Task: estimate the rev-vdW-DF2 result for the reaction Mo((CH3)3CN)2(N(CH3)2)2* → Mo((CH3)3CN)2(CH3NCH2)(N(CH3)2)* + H* on Mo(110) precovered with 2.3 (CH3)3CN per nm² (in-plane cell area 1.75 nm²).
Answer: C-H bond length in the transition state (breaking bond) 1.58 Å, imaginary frequency of the transition state (magnitude, rigid slab) 948 cm-1, net Bader charge of the adsorbate at the transition state -1.38 e and zero-point energy correction to the forward activation energy -0.11 eV